Computed values

formula; system; method; remark; result
non-crystalline InGaZnO4 formed by cooling at 270 kelvin per picosecond; "Ga atom (bonded to 5 O; 3.85 Å from the defect) at an O vacancy holding one H (charge +1; as H on metal; the missing O was bonded to 2 In and 2 Ga; nearest metals Ga at 1.9 Å, In at 2.2 Å, Ga at 2.6 Å, In at 2.8 Å and In at 3.5 Å)"; r²SCAN; "not checked against measurements; a learned potential made the glass; without the cell's charged background, about 0.2 eV higher per unit of positive charge; with the core hole its sign may differ"; "initial-state Ga 1s core-level binding energy shift relative to the Ga average in the defect-free film 0.07 eV; initial-state Ga 1s core-level shift (CLS) from the same atom's binding energy in the pristine structure 0.14 eV"
amorphous SiO2 with 4.1 OH per nm²; "tetrakis(dimethylamido)zirconium adsorbed on a full inhibitor layer of acetic acid (bound by AcOH + OH* → C2H3O2* + H2O; 3.4 per nm²), less one molecule per cell,, 1.45 nm² cell"; transition-state theory on r²SCAN+rVV10; "not checked against measurements; one patch of a glass that a learned potential made; the slab has a lower form; with estimated vibrations"; log10 of the rate constant for non-dissociative desorption in s⁻¹ at 150 °C 11.5
a 4-atom Mg cluster on Si(111), with one H on each top Si atom; lowest form found, unreacted with the surface; GGA-PBEsol; "the same calculation in r2SCAN+rVV10 missed its lab check; a larger cell may hold a lower, longer shape; rests on an intact structure that is metastable against reacting with the surface"; "−E_form per atom of the adsorbed cluster, relative to isolated adatoms (positive = stable) 0.40 eV; ΔE for detaching one adatom to infinite separation on the surface 0.60 eV; formation energy per atom with respect to bulk metal 1.19 eV; mean adsorption energy per atom relative to free atoms (positive = exothermic) 0.52 eV; fragmentation energy into adsorbed clusters of 2 and 2 atoms 0.99 eV"
baddeleyite-type HfO2; gold atom occupying a hafnium lattice site (Au_Hf), charge 0, spin 1/2, about C1 symmetry, nucleus: Hf with 7 O at 2.04 to 2.25 Å, 3.49 Å from the atom with the most spin; DD-PBE0 on HSE06 geometries; "this charge is never the stable one; the isotropic part lacks core polarization"; "isotropic hyperfine coupling constant of ¹⁷⁷Hf -5.47 MHz; b(¹⁷⁷Hf) in A∥ = a + 2b 0.36 MHz"
asymmetrical 77° grain boundary (9 -5 -4 -3)/(-3 8 -5 -7) of hcp Ru; -; GGA-PBEsol; not checked against measurements; interfacial energy of the grain boundary 1.97 J m-2